We ran harmonic transition-state theory on RPBE//rev-vdW-DF2 on cyclo[CCHCH(O)CHCHCH](ads) + O(ads) → cyclo[CCCH(O)CHCHCH](ads) + OH(ads) on Mo(321) and found that its common logarithm of the rate constant of the forward reaction in s⁻¹ per site, at 200 °C and unit coverages is 1.4, its common logarithm of the rate constant of the forward reaction in s⁻¹ per site, at 300 °C and unit coverages is 3.5, its common logarithm of the rate constant of the forward reaction in s⁻¹ per site, at 400 °C and unit coverages is 5.0 and its log10(k_rev/s⁻¹) at 300 °C, per site at unit coverages is 1.0. When the reaction Rh(acac)(cod)* + O* → Rh(cod)* + CH3C(O)2CHC(CH3)O* on Rh(111) (acac: acetylacetonate, cod: 1,5-cyclooctadiene) is calculated with harmonic transition-state theory on RPBE//rev-vdW-DF2 (remark: the saddle is only one stage's, and another may be higher; DFT didn't follow the whole path), the common logarithm of the rate constant of the forward reaction in s⁻¹ per site, at 200 °C and unit coverages is 0.8, the common logarithm of the rate constant of the forward reaction in s⁻¹ per site, at 300 °C and unit coverages is 2.9, the common logarithm of the rate constant of the forward reaction in s⁻¹ per site, at 400 °C and unit coverages is 4.5 and the log10(k_rev/s⁻¹) at 300 °C, per site at unit coverages is 4.3. When CH3C(C)C* → CH2C(C)C* + H* on Ru(10-15) is calculated with harmonic transition-state theory on rev-vdW-DF2 (remark: this method missed its lab check on barriers), the log10 of the forward rate coefficient in s⁻¹ at 200 °C is 8.3, the log10 of the forward rate coefficient in s⁻¹ at 300 °C is 9.0, the log10 of the forward rate coefficient in s⁻¹ at 400 °C is 9.6 and the log10(k_rev/s⁻¹) at 300 °C, per site at unit coverages is 6.8. We ran harmonic transition-state theory on RPBE//rev-vdW-DF2 on the decomposition CH3N* → CH2N* + H* over Si-terminated IrSi(011), indexed with b < a < c and found that its log10 of the forward rate coefficient in s⁻¹ at 200 °C is 9.8, its log10 of the forward rate coefficient in s⁻¹ at 300 °C is 10.3, its log10 of the forward rate coefficient in s⁻¹ at 400 °C is 10.7 and its log10(k_rev/s⁻¹) at 300 °C, per site at unit coverages is 5.3. When the fragmentation of surface-bound Ni(CH3NC(CH2)NCH3) into adsorbed atomic nickel and adsorbed CH3NC(CH2)NCH3 on the silicon-terminated NiSi2(111) facet is calculated with harmonic transition-state theory on r²SCAN+rVV10//rev-vdW-DF2 (remark: the same calculation in rev-vdW-DF2 missed its lab check on barriers), the log10 of the forward rate coefficient in s⁻¹ at 200 °C is 2.9, the log10 of the forward rate coefficient in s⁻¹ at 300 °C is 4.6, the log10 of the forward rate coefficient in s⁻¹ at 400 °C is 5.8 and the log10(k_rev/s⁻¹) at 300 °C, per site at unit coverages is 1.4. We ran harmonic transition-state theory on rev-vdW-DF2 on the reaction TiCpCl3* + SiI3* → TiCpCl2* + SiClI3* on Si-terminated C54-TiSi2(111) (remark: this method missed its lab check on barriers; DFT didn't follow the whole path; further bonds break past the saddle) and found that its common logarithm of the rate constant of the forward reaction in s⁻¹ per site, at 200 °C and unit coverages is 3.3, its common logarithm of the rate constant of the forward reaction in s⁻¹ per site, at 300 °C and unit coverages is 4.7, its common logarithm of the rate constant of the forward reaction in s⁻¹ per site, at 400 °C and unit coverages is 5.7 and its log10(k_rev/s⁻¹) at 300 °C, per site at unit coverages is 11.3. We ran harmonic transition-state theory on optB88-vdW//rev-vdW-DF2 on *AlH(CH3)2 + *CuI → *AlH(CH3)2I + *Cu on Al-terminated θ-phase CuAl2(001) (remark: the same calculation in rev-vdW-DF2 missed its lab check on barriers; the surface itself rearranges) and found that its common logarithm of the rate constant of the forward reaction in s⁻¹ per site, at 200 °C and unit coverages is 5.6, its common logarithm of the rate constant of the forward reaction in s⁻¹ per site, at 300 °C and unit coverages is 6.7, its common logarithm of the rate constant of the forward reaction in s⁻¹ per site, at 400 °C and unit coverages is 7.4 and its log10(k_rev/s⁻¹) at 300 °C, per site at unit coverages is 8.6. When SiF3CH3(ads) → CH3(ads) + SiF3(ads) on mixed-terminated (Ni/Si) NiSi(111) is calculated with harmonic transition-state theory on rev-vdW-DF2 (remark: this method missed its lab check on barriers), the log10 of the forward rate coefficient in s⁻¹ at 200 °C is -4.8, the log10 of the forward rate coefficient in s⁻¹ at 300 °C is -2.0, the log10 of the forward rate coefficient in s⁻¹ at 400 °C is 0.1, the log10(k_rev/s⁻¹) at 300 °C, per site at unit coverages is -9.9 and the log10 of the reaction probability per incident gas molecule at 300 °C is -15.0. When the loss of one Cl atom from adsorbed IrCl(CO) to the Al/Ir-terminated IrAl(110) surface, leaving Ir(CO)* and Cl* is calculated with harmonic transition-state theory on RPBE//rev-vdW-DF2, the log10 of the forward rate coefficient in s⁻¹ at 200 °C is 7.0, the log10 of the forward rate coefficient in s⁻¹ at 300 °C is 8.0, the log10 of the forward rate coefficient in s⁻¹ at 400 °C is 8.7 and the log10(k_rev/s⁻¹) at 300 °C, per site at unit coverages is 10.5. When the reaction Ru(Me-amd)* → Ru(CH3NC(CH3)NCH2)* + H* on Al-terminated RuAl(100) (Me-amd: N,N'-dimethylacetamidinate) is calculated with harmonic transition-state theory on optB88-vdW//rev-vdW-DF2 (remark: the same calculation in rev-vdW-DF2 missed its lab check on barriers; the barrier may be too low, as DFT didn't follow the whole path), the log10 of the forward rate coefficient in s⁻¹ at 200 °C is 3.8, the log10 of the forward rate coefficient in s⁻¹ at 300 °C is 5.5, the log10 of the forward rate coefficient in s⁻¹ at 400 °C is 6.6 and the log10(k_rev/s⁻¹) at 300 °C, per site at unit coverages is 0.0. When dissociation of H from adsorbed SiHOC(CH3)(CHC(CH3)(O)), leaving SiOC(CH3)(CHC(CH3)(O))* with H* also adsorbed, at Ir(111) is calculated with harmonic transition-state theory on r²SCAN+rVV10//rev-vdW-DF2 (remark: the same calculation in rev-vdW-DF2 missed its lab check on barriers), the log10 of the forward rate coefficient in s⁻¹ at 200 °C is 10.2, the log10 of the forward rate coefficient in s⁻¹ at 300 °C is 10.7, the log10 of the forward rate coefficient in s⁻¹ at 400 °C is 11.1 and the log10(k_rev/s⁻¹) at 300 °C, per site at unit coverages is 9.6. When the conversion of adsorbed CH2CHCH2O and adsorbed oxygen into adsorbed CH2CHCHO and adsorbed OH on Cu(111) is calculated with harmonic transition-state theory on RPBE//rev-vdW-DF2, the common logarithm of the rate constant of the forward reaction in s⁻¹ per site, at 200 °C and unit coverages is 6.4, the common logarithm of the rate constant of the forward reaction in s⁻¹ per site, at 300 °C and unit coverages is 7.5, the common logarithm of the rate constant of the forward reaction in s⁻¹ per site, at 400 °C and unit coverages is 8.3 and the log10(k_rev/s⁻¹) at 300 °C, per site at unit coverages is 4.3. We ran harmonic transition-state theory on RPBE//rev-vdW-DF2 on the reaction cyclo[C(CCH3)CHCHCHCH]* → cyclo[C(CCH3)CCHCHCH]* + H* on Al/Ni-terminated NiAl(110) and found that its log10 of the forward rate coefficient in s⁻¹ at 200 °C is 7.9, its log10 of the forward rate coefficient in s⁻¹ at 300 °C is 8.8, its log10 of the forward rate coefficient in s⁻¹ at 400 °C is 9.5 and its log10(k_rev/s⁻¹) at 300 °C, per site at unit coverages is 9.3. When the reaction CH3N(CH2)CH3* → CH3N(CH2)CH2* + H* on Ni(111) is calculated with harmonic transition-state theory on optB88-vdW//rev-vdW-DF2 (remark: the same calculation in rev-vdW-DF2 missed its lab check on barriers), the log10 of the forward rate coefficient in s⁻¹ at 200 °C is 4.4, the log10 of the forward rate coefficient in s⁻¹ at 300 °C is 5.8, the log10 of the forward rate coefficient in s⁻¹ at 400 °C is 6.8 and the log10(k_rev/s⁻¹) at 300 °C, per site at unit coverages is 5.5. We ran harmonic transition-state theory on r²SCAN+rVV10//rev-vdW-DF2 on Mo(NH2)F3* decomposition to Mo(NH)F3* + H* over Mo/N-terminated β-Mo2N(001) (remark: the same calculation in rev-vdW-DF2 missed its lab check on barriers; may include the slab's own magnetism; the program warned about an electronic state) and found that its log10 of the forward rate coefficient in s⁻¹ at 200 °C is -0.6, its log10 of the forward rate coefficient in s⁻¹ at 300 °C is 1.8 and its log10 of the forward rate coefficient in s⁻¹ at 400 °C is 3.5. When the reaction CHCN* → CH* + CN* on Co(0001) is calculated with harmonic transition-state theory on r²SCAN+rVV10//rev-vdW-DF2 (remark: the same calculation in rev-vdW-DF2 missed its lab check on barriers), the log10 of the forward rate coefficient in s⁻¹ at 200 °C is 4.1, the log10 of the forward rate coefficient in s⁻¹ at 300 °C is 5.6, the log10 of the forward rate coefficient in s⁻¹ at 400 °C is 6.6 and the log10(k_rev/s⁻¹) at 300 °C, per site at unit coverages is 5.3. We ran harmonic transition-state theory on rev-vdW-DF2 on the reaction TiBr4* + AlH3* → AlH3Br* + TiBr3* on Al-terminated Al3Ti(110) (remark: this method missed its lab check on barriers; the program warned about an electronic state) and found that its common logarithm of the rate constant of the forward reaction in s⁻¹ per site, at 200 °C and unit coverages is 7.3, its common logarithm of the rate constant of the forward reaction in s⁻¹ per site, at 300 °C and unit coverages is 8.2, its common logarithm of the rate constant of the forward reaction in s⁻¹ per site, at 400 °C and unit coverages is 8.8 and its log10(k_rev/s⁻¹) at 300 °C, per site at unit coverages is 8.3. When the loss of one H atom from adsorbed SiHI2 to the Co/Si-terminated CoSi(100) surface, leaving SiI2* and H* is calculated with harmonic transition-state theory on optB88-vdW//rev-vdW-DF2 (remark: the same calculation in rev-vdW-DF2 missed its lab check on barriers), the log10 of the forward rate coefficient in s⁻¹ at 200 °C is 13.0, the log10 of the forward rate coefficient in s⁻¹ at 300 °C is 13.0, the log10 of the forward rate coefficient in s⁻¹ at 400 °C is 13.0 and the log10(k_rev/s⁻¹) at 300 °C, per site at unit coverages is 12.3. We ran harmonic transition-state theory on optB88-vdW//rev-vdW-DF2 on the reaction Mo(C6H6)* → Mo* + C6H6* on Si-terminated hexagonal MoSi2(10-11) (remark: the same calculation in rev-vdW-DF2 missed its lab check on barriers; the saddle has no imaginary mode on a rigid slab; a much lower path may exist; DFT didn't follow the whole path) and found that its log10 of the forward rate coefficient in s⁻¹ at 200 °C is -16.7, its log10 of the forward rate coefficient in s⁻¹ at 300 °C is -11.6, its log10 of the forward rate coefficient in s⁻¹ at 400 °C is -7.9 and its log10(k_rev/s⁻¹) at 300 °C, per site at unit coverages is 1.2. We ran harmonic transition-state theory on RPBE//rev-vdW-DF2 on the dissociation of adsorbed CHOH into adsorbed CH and OH on the Si-terminated TaSi2(10-12) surface (remark: the surface itself rearranges) and found that its log10 of the forward rate coefficient in s⁻¹ at 200 °C is 10.1, its log10 of the forward rate coefficient in s⁻¹ at 300 °C is 10.7 and its log10 of the forward rate coefficient in s⁻¹ at 400 °C is 11.1.